According to r2SCAN+rVV10, RhPdIn2 (Fm-3m, cubic) has an E_f of -0.53 eV atom⁻¹.

At the r2SCAN+rVV10 level, Mg3Sc6Zr2Te14Se2 (R3m, rhombohedral) shows an E_f of -1.29 eV atom⁻¹.

According to r2SCAN, CdGa2SnN4 (I-4, tetragonal) has an E_f of -0.22 eV atom⁻¹.

At the r2SCAN level, CaGaAlO4 (Imma, orthorhombic) shows an E_f of -2.77 eV atom⁻¹.

According to r2SCAN, TmAl2Ge2 (P4/nmm) has an E_f of -0.18 eV atom⁻¹.

At the r2SCAN level, Co3Ga2 (P4/mmm, tetragonal) shows an E_f of -0.13 eV atom⁻¹.

At the r2SCAN level, Cu3SbTe4 (I-42m, tetragonal) shows an E_f of -0.10 eV atom⁻¹.

According to r2SCAN+rVV10, NbInB (Cmcm, orthorhombic) has an E_f of -0.39 eV atom⁻¹.